Computed values

formula & system & method & remark & result \\
\hline
a free-standing (0001) film of 6 cation layers cut from hexagonal (P-3m1) La2O3 & indexed on a 3.9 × 3.9 × 6.1 Å cell, 2×2 cell, bare, doped with 2 N for O and 1 O vacancy per 53 Å² cell, dopants in the outermost cation layer & LDA on r2SCAN+rVV10 geometries & not checked against measurements & solution energy with NH$_3$ consumed and H$_2$O released 3.575 eV per N; change in E$_{vac}$(dopant side) − E$_{vac}$(far side) due to doping -0.25 eV \\
free-standing (010) slab of polar orthorhombic (Pca21) ZrO$_2$ with 6 cation layers & polar axis c, 2×1 cell, bare, doped with 2 N for O and 1 O vacancy per 54 Å² cell, dopants in the second cation layer & r2SCAN+rVV10 & not checked against measurements; the doped film is only metastable & solution energy with NH$_3$ consumed and H$_2$O released 2.597 eV per N; change in E$_{vac}$(dopant side) − E$_{vac}$(far side) due to doping -0.27 eV \\
free-standing (100) slab of polar orthorhombic (Pca21) Hf$_{0.5}$Zr$_{0.5}$O$_2$ with 6 cation layers & polar axis c, Hf and Zr in alternate planes, 1×2 cell, bare, doped with 1 N for O and 1 F for O per 51 Å² cell, dopants in the outermost cation layer at the face with the lower vacuum level before doping & LDA on r2SCAN+rVV10 geometries & not checked against measurements; the doped film is only metastable & E$_{sol}$(N), HF and NH$_3$ consumed, H$_2$O released 0.998 eV per N; doping-induced change in the vacuum-level step (face with the higher undoped vacuum level minus face with the lower) 0.35 eV \\
free-standing (111) slab of polar orthorhombic (Pca21) HfO$_2$ with 6 cation layers & polar axis c, with 1 × (OH⁻ added on the positive face and H⁺ added on the negative face), doped with 2 N for O and 1 O vacancy per 45 Å² cell, dopants in the outermost cation layer at the polarization's negative face & LDA on r2SCAN+rVV10 geometries & not checked against measurements; includes a lasting rearrangement of the host & solution energy with NH$_3$ consumed and H$_2$O released 2.462 eV per N \\